DFT results

When the (11-20) surface of GeSi3 (R3m) (7.8 Å film, hydrogen-capped) is calculated with BLYP (remark: doubtful: it includes the strain energy of another functional's geometry), the surface formation energy with respect to the bulk and H₂ molecules is -0.027 J/m2.

When the (100) surface of TiNbO4 (I-4m2) (5.9 Å film) is calculated with PBE, the work function is 3.71 eV.